rhombohedral Fe2RuScO6 (space group R3) | PET-OMat-S (machine-learned potential) | V/N: 11 Å^3/atom
Zn3PSb (space group Pmm2), -2.4% biaxial strain in the (001) plane | DFT-LDA (remark: doubtful) | electronic density of states near the Fermi level (within about 0.2 eV): 0.184 states/eV per atom | total energy per atom referenced to zero strain: 7.965 meV atom⁻¹